Simulation summary

At the CCSD(T) embedded in MP2 and periodic PBE-D3 level, H2O on MgO(001) at +1% strain shows a binding energy of 0.599 eV. According to HSE, vacancy on a threefold site in 4.9 nm of HfO2 with a 3.38 nm SiO2 underlayer has a binding energy of 0.000 eV. According to PySCF (PBE0-D3 in an embedded cluster), the C2H4 adsorbate at the calcium center in the (001) surface of MgO strained by −3% has a binding energy of 0.335 eV. According to VASP (PBE-D3), H2O on Na in LiF(001) at +2% strain has a binding energy of 0.401 eV.